Simulation summary

A substitutional titanium impurity at the yttrium site ($\mathrm{Ti_{Y}}$) in cubic Y$_2$O$_3$ (Ia$\bar{3}$) (charge +1, on the Y site with 6 O at 2.28 Å, atom: Y with 6 O at 2.24 to 2.37 Å, 3.5 Å from the defect) was studied in DFT (r2SCAN), where its QTAIM atomic charge of Y in the ground state equals 2.20 e and its Δq$_{Bader}$(Y) relative to the pristine bulk equals 0.00 e.